Within r2SCAN+rVV10//rev-vdW-DF2, the reaction H2* → 2 H* on Ru(10-15) precovered with 1.2 cymene per nm² (1.69 nm² cell, cymene: p-cymene) (remark: not checked against measurements; an adsorbed state may be short-lived; it may split as it lands) is found to have a reaction energy (each species adsorbed separately) of -1.15 eV.

the reaction Al(N(CH3)2)* + H* → Al* + HN(CH3)2* on Al/Cu-terminated θ-CuAl2(101) was studied in optB88-vdW//rev-vdW-DF2 (remark: this method puts whole depositions too far uphill), where its reaction energy (each species adsorbed separately) equals 0.23 eV.

the reaction SiHI3* → SiI3* + H* on Si-terminated hexagonal MoSi2(10-11) was studied in r2SCAN+rVV10//rev-vdW-DF2 (remark: not checked against measurements; the surface itself rearranges; an adsorbate has partly split), where its reaction energy (each species adsorbed separately) equals -1.45 eV.

The reaction Si-C + H2S → Si-SH + H-C of one molecule with one Si-C bond in SiCO glass without hydrogen (carbon content 9 at.%, represented by Si42C10O64) (minimum over the sampled bonds of this type) was studied in r2SCAN on r2SCAN+rVV10 geometries (remark: the same calculation in r2SCAN+rVV10 missed its lab check on reaction energies; the glass is a bond-switching model), where its reaction energy (from the free gas and the empty glass, negative if favourable) equals -1.79 eV.

the reaction Al(CH3CH(CH2)CH3)(MeCp)* → Al(CH3CH(CH2)CH3)* + (MeCp)* on Al/Sc-terminated Al3Sc(111) was studied in RPBE//rev-vdW-DF2 (remark: this method puts whole depositions too far uphill), where its reaction energy (each species adsorbed separately) equals -0.91 eV.

the reaction H2O2* + O* → OOH* + OH* on Mo(110) precovered with 10.7 O per nm² (1.12 nm² cell) was studied in rev-vdW-DF2 (remark: not checked against measurements; an adsorbed state may be short-lived; a bond is so stretched that an adsorbate may be little more than its pieces; a pose with a barely broken bond is lower; includes a transfer of charge that depends on the cell, and is probably overstated; the layer has a lower arrangement that the search missed), where its reaction energy (each species adsorbed separately) equals -0.64 eV.

Within RPBE//rev-vdW-DF2, the reaction AlH(CH3)2* → Al(CH3)2* + H* on Al-terminated RuAl(100) precovered with 1.9 tmm per nm² (1.07 nm² cell, tmm: trimethylenemethane) (remark: this method puts whole depositions too far uphill) is found to have a reaction energy (each species adsorbed separately) of 0.83 eV.

*CH3CH(CH2)O → *CH3CHCH2 + *O on the Si/Ti-terminated Ti5Si3(0001) facet was studied in rev-vdW-DF2 (remark: not checked against measurements; the program warned about an electronic state; an adsorbed atom has sunk below the surface), where its reaction energy (each species adsorbed separately) equals -2.53 eV.

Within PBE0-D3(BJ) on r2SCAN+rVV10 geometries, the reaction Ge-Se + HBr → Ge-Br + H-Se of one molecule with one Ge-Se bond in amorphous GeSe2 (at one 2.39 Å bond picked for a low transition state, with the attacked Ge bonded to 4 Se, and the leaving Se to 2 Ge at an angle of 103° to the bond) (remark: the same calculation in r2SCAN+rVV10 missed its lab check on reaction energies; a learned potential made the glass; counted from a lower form of the glass) is found to have a reaction energy (from the free gas and the empty glass, negative if favourable) of -0.22 eV.

Within r2SCAN+rVV10, the reaction Si-O + H2 → Si-H + H-O of one molecule with one Si-O bond in Hf2Si2O5N2 in non-crystalline form (Si bonded to 3 O and 1 N is attacked and O bonded to 1 Si and 2 Hf leaves, its back bonds at 90° and 138° to the one 1.64 Å bond chosen for a low TS) (remark: this method missed its lab check on reaction energies; a learned potential made the glass; other bonds change too; the search is unsure in glasses with a metal; the attacked bond doesn't fully break) is found to have a reaction energy (from the free gas and the empty glass, negative if favourable) of 0.98 eV.

The reaction Si-Si + HBr → Si-Br + H-Si of one molecule with one Si-Si bond in amorphous hydrogenated silicon with 10 at.% hydrogen content (simulated as H12Si108) (minimum over the sampled bonds of this type) was studied in PBE0-D3(BJ) on r2SCAN+rVV10 geometries (remark: the same calculation in r2SCAN+rVV10 missed its lab check on reaction energies; a learned potential made the glass; some cells of the glass have a lower form), where its reaction energy (from the free gas and the empty glass, negative if favourable) equals -1.94 eV.

Within RPBE//r2SCAN+rVV10, the etch step (*Si)2SiF2 + Cl(g) → (*Si)SiClF2 + *Si• (Cl• breaking the Si-Si back bond; once the site has reacted with 1 F2) on Si(111) terminated with one F per outermost Si atom (A = 1.15 nm² per surface cell) (remark: not checked against measurements; an adsorbed atom starts beneath the surface; its electronic state is in doubt; without the halogen atom's spin-orbit coupling) is found to have a reaction energy (from the separated reactants to the product) of -1.96 eV.

the Al(CH3)2* → Al(CH3)* + CH3* step on Al-terminated D0₂₃ ZrAl3(110) was studied in rev-vdW-DF2 (remark: this method puts whole depositions too far uphill), where its reaction energy (each species adsorbed separately) equals -0.11 eV.

SiH2I2(ads) → SiH2I(ads) + I(ads) on WSi2(112) (tetragonal, Si termination, Br precoverage 6.4 nm⁻²) (lateral cell area: 1.24 nm²) was studied in optB88-vdW//rev-vdW-DF2 (remark: not checked against measurements; the surface itself rearranges; the layer rearranges into a higher form than its reference, and a lower one may exist; the layer has a lower arrangement that the search missed), where its reaction energy (each species adsorbed separately) equals 0.32 eV.

Within rev-vdW-DF2, the surface reaction CHCHCHCHC_ads → CHCHCH_ads + CHC_ads on Mo5Si3(110), Si termination (remark: not checked against measurements) is found to have a reaction energy (each species adsorbed separately) of 0.24 eV.

the splitting of surface-bound Al(CH3CH(CH2)CH3)F into adsorbed Al(CH3CH(CH2)CH3) and one fluorine adatom on a NiAl(100) slab terminated by aluminum was studied in r2SCAN+rVV10//rev-vdW-DF2 (remark: this method puts whole depositions too far uphill), where its reaction energy (each species adsorbed separately) equals -0.37 eV.